First-principles data

Ag5TiS4 (space group P-1) by r²SCAN+rVV10 -> theoretical least direct gap 1.54 eV